DFT results

We ran DFT-r2SCAN on R3m InGaZnO4 with 25% of the In atoms replaced by Hf (3.1×10²¹ cm⁻³) (crystal with Ga and Zn in separate layers, periodic array of neutral dopants, at the undoped r2SCAN lattice, no spin-orbit coupling) (remark: not checked against measurements) and found that its average energy above the valence band maximum of the Hf d level in the conduction band is 5.32 eV, its lower edge of the resonant Hf d level in the CB with respect to the VBM is 4.22 eV, its highest energy of the Hf d manifold in the CB relative to the VB edge is 6.73 eV, its electron occupancy of the resonant Hf d level in the CB is 0.0 % and its weight on the Hf site of the Hf d level in the CB is 48 %.
We ran DFT-r2SCAN on InGaZnO4 (R3m) doped with hafnium to 7.7×10²⁰ atoms/cm³ (6.25% of the indium sites) (crystal with Ga and Zn in separate layers, periodic array of neutral dopants, at the undoped r2SCAN lattice, site symmetry 3m, no spin-orbit coupling) (remark: not checked against measurements; another form is close in energy, and other methods may prefer it) and found that its average energy above the valence band maximum of the Hf d level in the conduction band is 5.06 eV, its lower edge of the resonant Hf d level in the CB with respect to the VBM is 4.80 eV, its highest energy of the Hf d manifold in the CB relative to the VB edge is 5.64 eV, its electron occupancy of the resonant Hf d level in the CB is 0.0 % and its weight on the Hf site of the Hf d level in the CB is 39 %.
When SnO2 (space group P42/mnm) with 3.12% of the Sn atoms replaced by Hf (8.6×10²⁰ cm⁻³) (periodic array of neutral dopants, at the undoped r2SCAN lattice, no spin-orbit coupling) is calculated with HSE06 on r2SCAN geometries (remark: not checked against measurements), the average energy above the valence band maximum of the Hf d level in the conduction band is 6.19 eV, the lower edge of the resonant Hf d level in the CB with respect to the VBM is 6.11 eV, the highest energy of the Hf d manifold in the CB relative to the VB edge is 6.28 eV, the electron occupancy of the resonant Hf d level in the CB is 0.0 % and the weight on the Hf site of the Hf d level in the CB is 37 %.
When P6_3mc ZnO with a substitutional Hf_Zn concentration of 8.8×10²⁰ cm⁻³ (2.08% of Zn sites) (periodic array of neutral dopants, at the undoped r2SCAN lattice, no spin-orbit coupling) is calculated with TASK on r2SCAN geometries (remark: not checked against measurements), the average energy above the valence band maximum of the Hf d level in the conduction band is 5.46 eV, the lower edge of the resonant Hf d level in the CB with respect to the VBM is 5.37 eV, the highest energy of the Hf d manifold in the CB relative to the VB edge is 5.66 eV, the electron occupancy of the resonant Hf d level in the CB is 0.0 % and the weight on the Hf site of the Hf d level in the CB is 68 %.